{"formula": "α-cristobalite SiO2(101) with 4.9 single silanols per nm²", "case": "reaction O-H* + Ti(C5Me5)(OMe)3 → O-Ti(C5Me5)(OMe)2* + MeOH (first ligand exchange), 1.63 nm² cell", "xc": "transition-state theory on rev-vdW-DF2//r2SCAN+rVV10", "remark": "r2SCAN+rVV10 missed its lab check on barriers", "log10 of the first-order rate constant in s⁻¹ for barrier crossing from the adsorbed state at 100 °C": 9.4, "log10 of the first-order rate constant in s⁻¹ for barrier crossing from the adsorbed state at 200 °C": 10.1, "log10 of the first-order rate constant in s⁻¹ for barrier crossing from the adsorbed state at 300 °C": 10.6, "log10 of the first-order rate constant in s⁻¹ for barrier crossing from the adsorbed state at 400 °C": 10.9}